{"compound": "KCuCl4", "space_group": "P21/c", "method": "DFT-HSE06", "theoretical least direct gap [eV]": 1.97, "theoretical band gap with spin-orbit coupling [eV]": 1.93}
{"compound": "CH2CoO3", "space_group": "R-3", "method": "DFT-HSE06", "theoretical least direct gap [eV]": 4.41}
{"compound": "InNaP₂S₆", "space_group": "Fdd2, #43", "method": "DFT-HSE06", "theoretical least direct gap [eV]": 3.46, "theoretical band gap with spin-orbit coupling [eV]": 3.33}
{"compound": "AuCuI₂", "space_group": "Pm, #6", "method": "r2SCAN+rVV10", "theoretical least direct gap [eV]": 0.42, "theoretical band gap with spin-orbit coupling [eV]": 0.36}
{"compound": "AgN₂Br", "space_group": "Amm2, #38", "method": "DFT-HSE06", "theoretical least direct gap [eV]": 3.31, "theoretical band gap with spin-orbit coupling [eV]": 3.30}
{"compound": "AuCuCs₄P₂", "space_group": "C2/m, #12", "method": "r2SCAN+rVV10", "theoretical least direct gap [eV]": 1.08, "theoretical band gap with spin-orbit coupling [eV]": 0.88}
{"compound": "IrS₂", "space_group": "P-1, #2", "method": "DFT-HSE06", "theoretical least direct gap [eV]": 1.05, "theoretical band gap with spin-orbit coupling [eV]": 0.61, "theoretical least direct gap with spin-orbit coupling [eV]": 1.07, "experiment": "IrS2 (Pnma): optical gap 0.9 eV (300 K, direct); IrS2 (orthorhombic, Pnma): optical gap 0.9 eV (polycrystal, p-type)"}
{"compound": "Cd₂P₆O₁₇", "space_group": "P2₁/c, #14", "method": "DFT-HSE06", "theoretical least direct gap [eV]": 6.63, "theoretical band gap with spin-orbit coupling [eV]": 6.44}